Computed values

HSE gives a pair made of Sn substituting for Si and C substituting for O (Sn<sub>Si</sub>–C<sub>O</sub>) in low quartz (SiO<sub>2</sub>) (charge +1, spin 1/2, about C1 symmetry, nucleus: O with 1 C at 1.36 Å and 1 Si at 1.68 Å, 1.36 Å from the atom with the most spin) (remark: this charge is never the stable one) a net p spin on the atom (in its PAW sphere) of 0.071 electrons.